Simulation summary

DFT-PBEsol gives the (112̄0) facet of rhombohedral Ba₂Pd₆GeAs in #166 (film thickness 6.7 Å) a work function φ of 3.96 eV.